DFT results

6L WSe$_{2}$ stack with AbA BcB CaC BcB CaC AbA stacking, stacking order: bottom → top, anions: uppercase by r2SCAN+rVV10 (remark: not checked against measurements) → mean electrostatic potential at layer 5's atoms minus layer 4's (from the bottom) -48.4 mV, electron transfer upward from layer 4 to layer 5 1.48 ×10¹² cm⁻², mean electrostatic potential at layer 6's atoms minus layer 5's (from the bottom) -54.9 mV, electron transfer upward from layer 5 to layer 6 1.50 ×10¹² cm⁻²